Computed values

crystal	space group	system	expt.	theory	remark	result
Li2IrGa	F-43m	Zn substituting for Ga, 1 in 8	-	LDA	doubtful: it includes the strain energy of another functional's geometry	substitutional energy 0.96 eV
anticotunnite Rb2S	-	-	-	RPBE	-	calculated minimum direct band gap 2.429 eV
bütschliite K2CaC2O6	-	Al on the C site, 12.5% Al	-	AM05	doubtful: the moment doesn't fit the electron count, so bands are partly filled on this k-mesh	net magnetic moment of the simulation cell (spin only) 0.609 μB; highest spin magnetic moment among all atomic sites 0.084 μB
vulcanite (CuTe)	Pmmn	sheet, 3 layers	-	revPBE+D3(BJ)	-	mean density of states in a window of roughly ±0.2 eV centred on EF 0.363 states/eV per atom
9R-ZnS (11-20)	-	5.7 Å film	ZnS (zincblende, F-43m): electron affinity 3.9 eV	HSE06	-	conduction band minimum below the vacuum level 2.92 eV
Cs2O	R-3m	(11-20) surface, 8.5 Å film	Cs2O (R-3m): electron affinity 0.6 eV (n-type)	PBE	-	conduction band minimum below the vacuum level 1.44 eV
Cd2ZnSSe2	I-4m2	(100) surface, 6.3 Å film	-	LDA	-	conduction band minimum below the vacuum level 4.25 eV
Zn6TeS2Se3 (100)	C2	17.9 Å film	-	PBEsol	-	calculated minimum direct band gap 1.522 eV
Nb4Sn4S11ClSe4	P3m1	-	-	PBE	doubtful	mean density of states in a window of roughly ±0.4 eV centred on EF 0.360 states/eV per atom
InAlN2	R3m	(11-20) surface, 5.0 Å film	Al0.5In0.5N (alloy, wurtzite, P63mc): optical gap 2.56 eV (film, sputtered on sapphire, degenerate n-type 10^20-10^21 cm-3, Burstein-Moss shifted)	HSE06@PBE	-	calculated minimum direct band gap 1.615 eV
SiO2	P6322	B on the Si site, 1 in 12	-	PBE	-	unit cell dimension a 5.045 Å; lattice parameter c 8.535 Å; average bond length at the dopant site (4 nearest neighbors) 1.460 Å; relative change in volume per atom -3.610 %
ZnInAlO4	R3m	(11-20) surface, 4.9 Å film	-	r2SCAN+D3(BJ)	-	conduction band minimum below the vacuum level 4.07 eV